With r2SCAN meta-GGA, we obtain for a statistically disordered mixed crystal of Ba4Nb1.25Ta0.75O9 (P6_3/m) a formation energy of -3.18 eV/atom.